{"compound": "Ba3Rh6Zn2Cd", "space_group": "C2/m", "method": "PET-OMat-S (machine-learned potential)", "volume [Å³/atom]": 25}
{"compound": "Zr3RuZn2", "space_group": "P4/mmm, No. 123", "method": "PET-OMat-S (machine-learned potential)", "volume [Å³/atom]": 18}
{"compound": "Hf2TiSSe5", "space_group": "Cm, No. 8", "method": "r2SCAN+D3(BJ)", "volume [Å³/atom]": 24}
{"compound": "ordered SrSe0.25Te0.25S0.5", "space_group": "Cmmm, No. 65", "method": "LDA+SOC", "volume [Å³/atom]": 29}